{"formula": "clean Si(100)-p(2×2) (buckled dimers) + 16.9 F/nm²", "case": "one impact of a neutral 25 eV Ar atom, perpendicular incidence, aimed 0.1 Å off the highest Si atom, path 1.43 Å from F (0.7 Å above the top) and 1.53 Å from F (0.7 Å above the top), substrate at 0 K, depths from the host's highest atom, positive downward, negative above", "xc": "r²SCAN molecular dynamics", "remark": "one trajectory, not a mean", "distance from the projectile to its nearest atom (at 81.4 fs) [Å]": 3.42, "distance from the projectile to its nearest atom (at 111.3 fs) [Å]": 3.92}